DFT results

orthorhombic Rb2CuVS4 (space group Fddd, No. 70) was studied in r2SCAN+rVV10 and r2SCAN, where its hole polaron mass equals 7.3 m_e.
monoclinic CaY2Te4 (space group P2/m, No. 10) was studied in r2SCAN+rVV10 and r2SCAN, where its hole polaron mass equals 0.59 m_e.
Within r²SCAN, monoclinic YCuSe2 (space group C2/m, No. 12) is found to have a hole polaron mass of 0.86 m_e.
Within r²SCAN, monoclinic Cu2ZnSiSe3S (space group Cm, No. 8) is found to have a hole polaron mass of 0.75 m_e.
Li2ZnGeS4 (space group Pc) was studied in r²SCAN, where its hole polaron mass equals 1.7 m_e.
half-Heusler HfNiSn (space group F-43m, No. 216) was studied in r²SCAN, where its hole polaron mass equals 0.74 m_e.
Within r²SCAN, rhombohedral Al2S3 (space group R-3c, No. 167) is found to have a hole polaron mass of 1.1 m_e.
Within r2SCAN+rVV10 and r2SCAN, BaY2Se4 (space group Pnma) is found to have a hole polaron mass of 1.1 m_e.
Within r2SCAN+rVV10 and r2SCAN, Cd3Zn2TeSe4 (space group Imm2) is found to have a hole polaron mass of 0.65 m_e.
cubic ordered In0.75Al0.25As (space group P-43m, No. 215) was studied in r2SCAN+rVV10 and r2SCAN, where its hole polaron mass equals 0.53 m_e.
Within r2SCAN+rVV10 and r2SCAN, monoclinic LiGa(NH2)4 (space group P21, No. 4) is found to have a hole polaron mass of 7.6 m_e.
trigonal WMo2Te4Se2 (space group P3m1, No. 156) was studied in r2SCAN+rVV10 and r2SCAN, where its hole polaron mass equals 1.2 m_e.